Compound  Space group  Case  Method  Electronic density of states near the Fermi level (within about 0.2 eV) [states/eV per atom]
La2Pd4P3  I-4m2  (100) surface, 4.2 Å film  mBEEF  0.618